Computed values

DFT (PBEsol) run on PbSnS2 in No. 1, In_Sn (site 3 of 3), on 1 of 6 sublattice sites finished: lattice constant a = 4.101 Å, lattice constant b = 7.103 Å, lattice constant c = 10.83 Å, mean distance from the doped site to its 6 nearest neighbours = 2.804 Å, change in volume per atom = -0.685 %